Simulation summary

According to DFT-r2SCAN, NdCo2Cd (Pmma) (remark: 4f moments left out) has a density of states within about 0.2 eV of the Fermi level of 0.542 states/eV per atom, a spin polarisation near the Fermi level of -10.69 % and a largest spin moment on one atom of 1.838 μB. At the r2SCAN-L level, monoclinic AgCu2AsTe3S (Cm, no. 8) shows a density of states within about 0.2 eV of the Fermi level of 0.151 states/eV per atom. According to WC, Sr2Rh2Pt (Immm) has a density of states within about 0.2 eV of the Fermi level of 0.774 states/eV per atom. According to optB88-vdW, monoclinic LaYFe2CGe2 (Cm, no. 8) has a density of states within about 0.2 eV of the Fermi level of 0.549 states/eV per atom. At the AM05 level, orthorhombic Cu2GeSe3 (Imm2, no. 44) shows a density of states within about 0.2 eV of the Fermi level of 0.173 states/eV per atom. At the LAK level, tetragonal La2VAlO6 (P4/mmm, no. 123) shows a density of states within about 0.2 eV of the Fermi level of 0.121 states/eV per atom, a spin polarisation near the Fermi level of 100 % and a largest spin moment on one atom of 1.756 μB. According to mBEEF, orthorhombic Sr2AuAl (Amm2, no. 38) has a density of states within about 0.2 eV of the Fermi level of 0.704 states/eV per atom and a mean Fermi velocity of 4.164 10⁵ m/s. At the HSE12s level, tetragonal MgHf3Pt2 (P4/mmm, no. 123) shows a density of states within about 0.2 eV of the Fermi level of 0.587 states/eV per atom. According to optPBE-vdW, orthorhombic AgSn (Cmcm, no. 63) has a density of states within about 0.2 eV of the Fermi level of 0.393 states/eV per atom and a mean Fermi velocity of 9.671 10⁵ m/s. At the MS0 level, tetragonal LaRuPb (P4/nmm, no. 129) shows a density of states within about 0.2 eV of the Fermi level of 0.899 states/eV per atom. According to DFT-HSE06, trigonal Fe5Pd (P-3m1, no. 164) has a density of states within about 0.2 eV of the Fermi level of 0.366 states/eV per atom, a spin polarisation near the Fermi level of -42.34 % and a largest spin moment on one atom of 3.250 μB. According to PBEsol+SOC, YPd2Sn2 (I4/mmm) has a density of states within about 0.2 eV of the Fermi level of 0.535 states/eV per atom. At the DFT-r2SCAN level, cubic MnRu2Zn (Fm-3m, no. 225) (remark: not the ground state; doubtful) shows a density of states within about 0.2 eV of the Fermi level of 0.786 states/eV per atom, a mean Fermi velocity of 3.720 10⁵ m/s, a spin polarisation near the Fermi level of 26.92 %, a shear modulus (Hill average) of 84.01 GPa, a Young's modulus (Hill average) of 220.3 GPa and an elastic constant C11 of 245.4 GPa. At the SCAN level, tetragonal TiWMn (I4mm, no. 107) (-1% biaxial strain parallel to (110)) shows a density of states within about 0.2 eV of the Fermi level of 0.426 states/eV per atom and a mean Fermi velocity of 5.507 10⁵ m/s. At the rev-vdW-DF2 level, trigonal ZrSnSe2Te2 (P-3m1, no. 164) shows a density of states within about 0.2 eV of the Fermi level of 0.377 states/eV per atom. According to DFT-PBEsol, orthorhombic AgIn5 (Cmmm, no. 65) has a density of states within about 0.2 eV of the Fermi level of 0.421 states/eV per atom.